First-principles data

OH-terminated amorphous HfO2 (6.7 OH nm⁻²), reaction O-H* + ZrCl4 → O-ZrCl3* + HCl at a full inhibitor layer of butanethiol (bound by BuSH + OH* → C4H9S* + H2O; 3.3 per nm²), supercell area of 1.19 nm² / optB88-vdW//r2SCAN+rVV10 (remark: not checked against measurements; from a constrained structure, not a true saddle; one patch of a glass that a learned potential made) / transition-state energy (relative to the separated reactants) -0.77 eV / activation barrier (from the adsorbed state) 0.80 eV / shift of the transition-state energy by the inhibitor (inhibited less uninhibited surface, each at its best site) 0.71 eV
bare TiN(100) slab, MoO2Cl2 adsorbed on a full inhibitor layer of CF3C2H4SH (bound by CF3C2H4SH → C3H4SF3* + ½ H2; 5.6 per nm²), supercell area of 1.78 nm² / r2SCAN+rVV10 (remark: not checked against measurements; its electronic state is in doubt) / molecular adsorption energy (negative if bound) -0.31 eV
clean Ru(0001) surface, RuO4 adsorbed on a full inhibitor layer of diethyl sulfide (bound by Et2S → C2H5S* + C2H5*; 2.5 per nm²), less one molecule per cell,, supercell area of 1.57 nm² / transition-state theory on rev-vdW-DF2//r2SCAN+rVV10 (remark: not checked against measurements; a structure isn't fully relaxed; with estimated vibrations) / Arrhenius activation energy of molecular desorption (250 °C) 4.05 eV / log10 of the rate constant of molecular desorption in s⁻¹ (150 °C) -30.6 / log10 of the rate constant of molecular desorption in s⁻¹ (250 °C) -21.3 / log10 of the rate constant of molecular desorption in s⁻¹ (350 °C) -15.1
amorphous SiO2 with 4.1 OH per nm², dicarbonyl(cyclopentadienyl)cobalt adsorbed on a full inhibitor layer of (dimethylamino)trimethylsilane (bound by SiMe3(NMe2) + H* → SiC3H9* + C2H7N; 2.8 per nm²), less one molecule per cell,, 1.45 nm² cell, gas at 10 Pa / transition-state theory on ωB97M-V//r2SCAN+rVV10 (remark: not checked against measurements; one patch of a glass that a learned potential made; the slab has a lower form; with estimated vibrations) / log10 of the equilibrium fractional coverage by the intact molecule, ignoring reactions (250 °C) -7.4